Simulation summary

Crystal & Symmetry & Case & Functional & Density of states within about 0.4 eV of the Fermi level [states/eV per atom] \\
\hline
1T-S$_{2}$Ta & - & Cl on the S site, 1 in 18 & PBE+D3(BJ) & 0.339 \\
HfN$_{2}$Zr & P4/mmm & Pb on the Zr site, under +1% of biaxial strain in the (001) plane, 25% Pb & DFT (r2SCAN) & 0.286 \\
TaNb3N4 & P-6m2 & neutral Nb vacancy (site 2 of 2), 32-atom cell & DFT-PBEsol & 0.257 \\
Mo$_{3}$N$_{7}$W$_{4}$ & P$\bar{6}$m2 & Nb on the Mo site (site 2 of 2), 16.7% Nb & RPBE & 0.519 \\
LaPt$_{2}$Zn & P6$_{3}$/mmc & Al on the Zn site (site 1 of 3), 1 in 6 & DFT-PBE & 0.475 \\
Pt$_{2}$Ru$_{3}$ & I4/mmm & under -0.8% of biaxial strain in the (001) plane & DFT-PBE & 1.106 \\
HfZr2CN2 & P3m1 & neutral Zr vacancy (next to 3 C and 3 N), 24-atom cell & BLYP & 0.181 \\
Bi$_{5}$Ga$_{6}$Sb & Pmm2 & neutral missing Ga atom (site 4 of 4), 24-atom cell & DFT (r2SCAN) & 0.339 \\